| compound | method | remark | result |
|---|---|---|---|
| single Ta atom on unsupported 1H-phase WS₂ monolayer with one substitutional O at an upper-face S site | HSE06+rVV10 on r2SCAN+rVV10 geometries | the same calculation in r2SCAN+rVV10 missed its lab check | energy relative to the free atom (at the transition state for passing through) -0.75 eV; energy relative to an adatom on the pristine sheet (at the transition state for passing through) 1.42 eV |
| single Cu adatom on a free-standing pristine 1T-HfSe₂ monolayer | r2SCAN+rVV10 | this method missed its lab check; may not be converged | energy relative to the free atom (at the transition state for passing through) -0.72 eV; energy relative to bulk Cu (at the transition state for passing through) 3.42 eV |
| one Al atom on substrate-free graphene with a V6 hole (one C6 ring removed) and one F attached to each of its 6 rim atoms | RPBE on r2SCAN+rVV10 geometries | the same calculation in r2SCAN+rVV10 missed its lab check | energy relative to the free atom (at the transition state for passing through) 0.03 eV; energy relative to an adatom on the pristine sheet (at the transition state for passing through) 0.68 eV |
| one Mn atom on free-standing monolayer 1T-PtS2 with two S vacancies, one in each face and as close as they can be | HSE06+rVV10 on r2SCAN+rVV10 geometries | the same calculation in r2SCAN+rVV10 missed its lab check; the empty opening is metastable | energy relative to the free atom (at the transition state for passing through) -2.37 eV; energy relative to an adatom on the pristine sheet (at the transition state for passing through) -0.04 eV |